Simulation summary

We ran HSE on Pb$_2$SnBr$_6$ in #166 and found that its calculated band gap is 2.84 eV.

We ran r2SCAN+U on BaMnIrO$_6$ in #46 and found that its enthalpy of formation is -1.72 eV per atom.

When cubic Hf3AuN in Pm-3m is calculated with GGA-PBE, the net magnetic moment μ is 0.00 Bohr magnetons per atom.

When Cs$_2$NiBr$_6$ in #225 is calculated with GGA-PBE, the calculated density is 4.10 g/cm3, the energy relative to competing phases is 7 meV atom⁻¹ and the cohesive energy is 2.59 eV per atom.

We ran r2SCAN+rVV10 on Cs$_2$AgBSe$_4$ in #5 and found that its enthalpy of formation is -0.71 eV per atom.

When La$_2$IrAs$_2$ in #194 is calculated with r²SCAN, the net magnetic moment μ is 0.05 Bohr magnetons per atom.

We ran r²SCAN on Li3NiGa2 in P-3m1 and found that its calculated band gap is 0.00 eV.

When sodium germanate (Na$_2$GeO$_3$) in #12 is calculated with r2SCANh, the net magnetic moment μ is 0.00 Bohr magnetons per atom.

We ran r²SCAN on Zn3Si2S7 in P1 and found that its net magnetic moment μ is 0.00 Bohr magnetons per atom.

When CsNa$_2$Bi in #225 is calculated with r2SCAN+rVV10, the volume is 33.4 A^3/atom.

When BaCaTi2O6 in R3m is calculated with r²SCAN, the calculated density is 4.97 g/cm3, the energy relative to competing phases is 50 meV atom⁻¹ and the cohesive energy is 6.43 eV per atom.

We ran r2SCAN+rVV10 on LiScCrSe$_3$ in #182 and found that its volume is 19.7 A^3/atom.

When EuPtGaSn in #36 is calculated with r²SCAN, the calculated density is 10.12 g/cm3, the energy relative to competing phases is 23 meV atom⁻¹, the cohesive energy is 4.33 eV per atom and the density of states at the Fermi level is 0.52 per eV per atom.

When LiEuF3 in R-3c is calculated with r2SCAN+U, with Eu²⁺ and U = 5 eV, the band gap calculated using r²SCAN+U with explicit 4f electrons is 3.90 eV.

We ran PBEsol+U+V on barium chromate(V) (Ba$_3$Cr$_2$O$_8$) in #5 (element: Cr) and found that its average linear-response Hubbard U is 6.96 eV, its average metal–ligand intersite Hubbard V from linear response is 2.25 eV and its PBEsol+U+V d-orbital weight at the VBM is 30 %.

When LiCuAsO$_4$ in #74 is calculated with r²SCAN, the volume is 9.9 A^3/atom.